Compound & Space group & Case & Functional & HSE06 hole DOS mass [mₑ] \\
\hline
chalcopyrite ZnSiAs2 & I-42d & - & HSE06 with spin-orbit coupling where it matters, at 300 K & 0.34 \\
Be4ZrN4 & C2/c & carriers: holes & HSE06 with spin-orbit coupling where it matters, at 300 K & 2.03 \\
SnAg4Ge3P4H12I12 & P1 & carriers: holes & HSE06 with spin-orbit coupling where it matters, at 300 K & 0.47 \\
Al2Se3 & Cc & carriers: holes & HSE06 with spin-orbit coupling where it matters, at 300 K & 2.63 \\
BeCdTe2 & Pca21 & - & HSE06 with spin-orbit coupling where it matters, at 300 K & 0.54 \\
BeZnS2 & Pna21 & - & HSE06 with spin-orbit coupling where it matters, at 300 K & 1.01 \\
Mg3SeS2 & Cmcm & carriers: holes & HSE06 with spin-orbit coupling where it matters, at 300 K & 1.32 \\
Al2GeTe & I-42d & - & HSE06 with spin-orbit coupling where it matters, at 300 K & 0.39 \\